Calculated properties

Ge at the Σ19 (116)[1-10] symmetric tilt grain boundary in bcc Mo, substituting on the most open Mo site, one solute atom per 0.61 nm² | r²SCAN (remark: this method missed its lab check) | energy change on moving the solute from a substitutional site in bulk Mo to the segregation site -0.31 eV
Ag at the coincidence interface of Mo(110) with TiN(001), substituting on the most compressed Mo site, one solute atom per 0.84 nm², matched at 12:10 surface cells, rotated by 26.2°, TiN strained by -1.9% and -4.1% | r²SCAN (remark: not checked against measurements; an idealized interface, with no sites tried inside the TiN) | energy change on moving the solute from a substitutional site in bulk Mo to the segregation site -0.25 eV
Sn at the coincidence interface of Mo(110) with Ta-terminated WC-type TaN(0001), substituting on the most compressed Mo site, one solute atom per 1.05 nm², matched at 15:14 surface cells, rotated by 0.4°, TaN strained by 1.4% and -0.7% | r²SCAN (remark: not checked against measurements; an idealized interface, with no sites tried inside the TaN) | energy change on moving the solute from a substitutional site in bulk Mo to the segregation site 0.08 eV